First-principles data

With PBEsol on HSE06 geometries, we obtain for W on Hf's site in monoclinic HfO2 [P21/c] (charge 0, spin 1, about C1 symmetry, nucleus: O with 2 Hf at 2.04 to 2.11 Å and 1 W at 2.06 Å, 2.06 Å from the atom with the most spin) an isotropic ¹⁷O hyperfine constant A_iso of 3.07 MHz, an electron–nuclear dipolar coupling constant T for ¹⁷O (A∥ = A_iso + 2T) of -2.98 MHz, a quadrupolar coupling constant χ of oxygen-17 of -2.69 MHz and a N↑ − N↓ in the atom's Voronoi cell of 0.095 electrons.